CoSn15Te16 [P1] was studied in r2SCAN+rVV10, where its magnetic moment equals 0.00 μB/atom.
ZrSn2O6 [P4_2/mnm] was studied in r2SCAN meta-GGA, where its volume equals 12.4 Å³/atom.